Calculated properties

compound & system & method & remark & q_Bader(Mg) [e] & total ligand charge from Bader analysis [e] & Δz of the Mg atom (positive outward) [Å] & shortest magnesium–surface bond length [Å] & number of surface atoms still bonded to the Mg atom \\
\hline
MgCl2(10-14) surface & top Mg atom (originally bonded to 5 Cl) carrying 2 PEt3, 1.56 nm² slab cell & r²SCAN+rVV10 & a state may be metastable & 1.70 & 0.02 & 1.86 & 2.41 & 3 \\
clean (100) surface of MgO & top Mg atom (originally bonded to 5 O) carrying 2 tfac (the surface has 2 H on its O atoms; tfac = trifluoroacetylacetonate), 1.41 nm² slab cell & r²SCAN+rVV10 & a state may be metastable; crowded by its periodic images & 1.76 & -1.89 & 1.12 & 2.01 & 2 \\